{"formula": "thermal ALD of Ru on Ru(0001) from Ru(acac)3, then NH3, then H2", "case": "doses: 10 Pa for 2 s then 100 Pa for 10 s then 100 Pa for 10 s, with 5 s purges, acac: acetylacetonate", "xc": "a mean-field microkinetic model on optB88-vdW//rev-vdW-DF2 (worse than guessing on published processes)", "remark": "this model missed its lab check; the model has no sink for the precursor's carbon, so any that stays limits growth; no growth of Ru, with solid C favoured; that may be false, as this functional puts deposition too far uphill", "net Ru growth per cycle (100 °C) [atoms/nm²]": 0.00}